Simulation summary

We ran PBE+D3(BJ) on trigonal Se in P3221 (-3% uniaxial strain along [1-100]) (remark: without LO-TO splitting) and found that its top zone-centre optical mode is 202 cm^-1. When unstrained Se (trigonal, P3121) is measured, the highest zone-centre phonon is 29.5 meV (A1 mode, Raman). We ran PBE+D3(BJ) on MoNbS<sub>4</sub> in R3m, No. 160 (under uniaxial strain of +1.6% in the [1-100] direction) and found that its strain averaged over the two transverse directions is -0.335 %. We ran DFT (PBE) on Ga3PAsSb in Cm (on the lattice of In3PAsSb) and found that its average nearest-neighbor distance is 2.626 angstrom and its mean distance d<sub>avg</sub> of the 4 nearest atoms from the Ga site is 2.714 angstrom. When a 2D sheet of tungsten ditelluride (WTe<sub>2</sub>) is calculated with PBE0@PBE, the IP is 5.24 eV. When Bi<sub>3</sub>SSbTe<sub>5</sub> in P1, No. 1 is calculated with PBE+D3(BJ) (remark: doubtful: it relaxed to a cell whose proportions differ from the given one's by over 8%), the volume is 31.8 Å³ per atom. We ran PET-OMat-S (machine-learned potential) on RhCo2Ni in Pmm2 and found that its Hill shear modulus is 95.47 GPa, its Hill-averaged Young's modulus is 237.4 GPa, its Hill-averaged Poisson ratio is 0.243, its longitudinal wave velocity of the polycrystalline aggregate is 5.351 km/s, its v<sub>t</sub> (polycrystal) is 3.116 km/s and its Debye temperature from elastic constants is 452.1 K. When C<sub>2</sub>HfSn in P3m1, No. 156 is calculated with DFT (PBE), the E<sub>form</sub> is 0.18 eV per atom. We ran DFT (PBEsol) on AlGa<sub>2</sub>N<sub>3</sub> in Cmc2<sub>1</sub>, No. 36 (-2.4% biaxial strain in (001), no Poisson relaxation) and found that its directionally averaged hole effective mass (harmonic mean) is 0.618 m_e, its strain energy E<sub>s</sub> is 20.77 meV/atom and its ⟨σ<sub>∥</sub>⟩ (tension positive) is -12.98 GPa. We ran rev-vdW-DF2 on Re2SeTe3 in P3m1 and found that its DOS near E<sub>F</sub> (about ±0.2 eV) is 0.939 states/eV per atom, its spin polarization around the Fermi energy is 11.90 % and its maximum atom-resolved spin moment is 0.520 Bohr magnetons. We ran HSE06 hybrid DFT on ordered Rb<sub>0.4</sub>K<sub>0.6</sub>Cl in C2/m, No. 12 and found that its computed band gap is 6.39 eV. When ordered MgSn<sub>0.5</sub>Si<sub>0.25</sub>Ge<sub>0.25</sub>N<sub>2</sub> in P1, No. 1 is calculated with GLLB-SC, the computed band gap is 3.54 eV. We ran SevenNet-l3i5+D3(BJ) (machine-learned potential) on ScAlN2 in P3m1 (+0.75% uniaxial strain along [0001]) and found that its strain energy E<sub>s</sub> is 0.262 meV/atom and its σ (uniaxial, tension positive) is 0.931 GPa.